## Se6Sn5 (space group C2/m, monoclinic), (0 1 0) facet, slab thickness = 18.4 Å
HISS results
density of electronic states g(E) within roughly 0.2 eV on either side of the Fermi level: 0.156 states/eV per atom

## BaCdOPo (space group P63mc, hexagonal), (11-20) facet, slab thickness = 11.1 Å
r2SCAN+D4 results
remark: doubtful: it includes the strain energy of another functional's geometry
surface energy per unit area: 0.4 J/m2

## AuS2SeThTl (space group Cmcm, orthorhombic)
DFT (r2SCAN) results
remark: doubtful: it includes the strain energy of another functional's geometry
ΔHf: -1.2 eV/atom

## Mg3SnZn2 (space group P4/mmm, tetragonal), (1 1 0) facet, slab thickness = 9.4 Å
DFT (r2SCAN) results
⟨dNN⟩: 2.851 Å
geometric slab thickness excluding atomic radii: 7.984 Å
minimum nearest-neighbour distance: 2.764 Å

## K2Li2SSe (space group P4mm), N substituting for S, 1 in 4
DFT-PBEsol results
substitution energy: 5.1 eV

## SrCuO2 (space group Cmcm), La substituting for Sr, 1 in 8
DFT (r2SCAN) results
remark: doubtful
substitution energy: -1.5 eV

## As2In5N2P (space group Cm, monoclinic)
OFR2 results
density of electronic states g(E) within roughly 0.4 eV on either side of the Fermi level: 0.101 states/eV per atom

## Ag2Cu7 (space group P-31m, trigonal), (11-20) facet, slab thickness = 9.1 Å
hybrid DFT (HSE06) results
remark: doubtful
WF: 4.3 eV